gas-phase ligand exchange Nb(N(CH3)2)5 + AlH3 → NbH(N(CH3)2)4 + AlH2(N(CH3)2) | r2SCAN-D4//ωB97X-D3(BJ) (remark: not checked against measurements) | reaction enthalpy at 298 K -35.4 kJ/mol
the gas-phase reaction NbMe5 + NH3 → NbMe4(NH2) + CH4 | r2SCAN-D4//PBE0-D3(BJ) (remark: not checked against measurements) | reaction enthalpy at 298 K -101.3 kJ/mol
gas-phase reaction NbH(NMe2)4 → Nb(NMe2)3 + HNMe2 | ωB97M(2)//PBE0-D3(BJ) (remark: not checked against measurements) | reaction enthalpy at 298 K 175.6 kJ/mol
gas-phase formation of Nb(CH3)2Cl3 and SiH2ClCH3 from Nb(CH3)3Cl2 and SiH2Cl2 via ligand exchange | PW6B95-D3(BJ)//ωB97X-D3(BJ) (remark: not checked against measurements) | reaction enthalpy at 298 K -66.1 kJ/mol
gas-phase reaction CH2CHNCH2 → CH2CNCH2 + H | optB88-vdW//PBE0-D3(BJ) (remark: not checked against measurements) | reaction enthalpy at 298 K 382.6 kJ/mol
gas-phase reaction SnCl3(OMe) → SnHCl3 + HCHO | PBE0-D3(BJ) (remark: not checked against measurements) | reaction enthalpy at 298 K 108.7 kJ/mol | reaction entropy at 298 K and 1 bar 145 J/(mol K)
the gas-phase reaction Hf(OMe)4 + H2O → Hf(OH)(OMe)3 + MeOH | r2SCAN-D4//PBE0-D3(BJ) (remark: not checked against measurements) | reaction enthalpy at 298 K 8.7 kJ/mol
gas-phase reaction GeH3(OH) → GeH2 + H2O | CCSD(T)//PBE0-D3(BJ) (remark: not checked against measurements) | reaction enthalpy at 298 K 162.4 kJ/mol